Calculated properties

## Pd5Ni5Fe2 in Pmmm, no. 47, Pmmm site ordering, fraction of unlike pairs = 33%
PET-OMat-S (machine-learned potential) results
total energy with respect to the Pmmm configuration with 67% unlike-atom pairs: -0.301 meV atom⁻¹